First-principles data

formula; space group; functional; result
Tl2Mn(H2P2O7)2·2H2O; P-1; r2SCAN+U; "electric field gradient V_zz at Tl -6.68 ×10²¹ V/m²; η of the EFG at Tl 0.32; electric field gradient V_zz at Mn 1.16 ×10²¹ V/m²; η of the EFG at Mn 0.37; size of the Mn NMR quadrupolar coupling C_Q 9.24 MHz; frequency of the uppermost Mn NQR line 2.70 MHz"
La8Bi3AsTe4; R-3m; r2SCAN+rVV10; "electric field gradient V_zz at Bi 3.29 ×10²¹ V/m²; η of the EFG at Bi 0.04; size of the Bi NMR quadrupolar coupling C_Q 33.5 MHz; frequency of the uppermost Bi NQR line 5.59 MHz; electric field gradient V_zz at As 0.86 ×10²¹ V/m²; η of the EFG at As 0.00"
BiCu3Co4O12; Im-3, no. 204; r2SCAN+U; "electric field gradient V_zz at Cu -13.7 ×10²¹ V/m²; η of the EFG at Cu 0.16; size of the Cu NMR quadrupolar coupling C_Q 72.8 MHz; frequency of the uppermost Cu NQR line 36.5 MHz; electric field gradient V_zz at Co -1.21 ×10²¹ V/m²; η of the EFG at Co 0.84"
C8H12CdN6S4; P21/c; r2SCAN+rVV10; "electric field gradient V_zz at Cd -6.75 ×10²¹ V/m²; η of the EFG at Cd 0.51"
LaY2Pd; Pnma, no. 62; DFT-r2SCAN; "electric field gradient V_zz at La 6.05 ×10²¹ V/m²; η of the EFG at La 0.52; size of the La NMR quadrupolar coupling C_Q 30.1 MHz; frequency of the uppermost La NQR line 6.27 MHz; electric field gradient V_zz at Y 4.40 ×10²¹ V/m²; η of the EFG at Y 0.58"
CuIn3P2S2; P-4m2, no. 115; DFT-r2SCAN; "electric field gradient V_zz at S 6.16 ×10²¹ V/m²; η of the EFG at S 0.90; size of the S NMR quadrupolar coupling C_Q 10.3 MHz; frequency of the uppermost S NQR line 5.83 MHz"
Pd5HgAs; P4/mmm, no. 123; DFT-r2SCAN; "electric field gradient V_zz at As -0.30 ×10²¹ V/m²; η of the EFG at As 0.00; size of the As NMR quadrupolar coupling C_Q 2.29 MHz; frequency of the uppermost As NQR line 1.14 MHz"
KOH·H2O; P21/c, no. 14; DFT-r2SCAN; "electric field gradient V_zz at K -1.04 ×10²¹ V/m²; η of the EFG at K 0.45; size of the K NMR quadrupolar coupling C_Q 1.51 MHz; frequency of the uppermost K NQR line 0.782 MHz"
Pd15P2; R-3, no. 148; DFT-r2SCAN; "electric field gradient V_zz at P -2.31 ×10²¹ V/m²; η of the EFG at P 0.00"
LaNiAs2; I-4m2, no. 119; DFT-r2SCAN; "electric field gradient V_zz at La 0.56 ×10²¹ V/m²; η of the EFG at La 0.00; size of the La NMR quadrupolar coupling C_Q 2.80 MHz; frequency of the uppermost La NQR line 0.599 MHz; electric field gradient V_zz at Ni 1.15 ×10²¹ V/m²; η of the EFG at Ni 0.00"
Pd9CuGa2; P4/mmm, no. 123; DFT-r2SCAN; "electric field gradient V_zz at Cu 0.67 ×10²¹ V/m²; η of the EFG at Cu 0.00; size of the Cu NMR quadrupolar coupling C_Q 3.58 MHz; frequency of the uppermost Cu NQR line 1.79 MHz; electric field gradient V_zz at Ga -0.42 ×10²¹ V/m²; η of the EFG at Ga 0.00"
NaSr3Gd(PO4)3F; P-3, no. 147; DFT-r2SCAN; "electric field gradient V_zz at P 1.05 ×10²¹ V/m²; η of the EFG at P 0.74; electric field gradient V_zz at F -0.71 ×10²¹ V/m²; η of the EFG at F 0.00"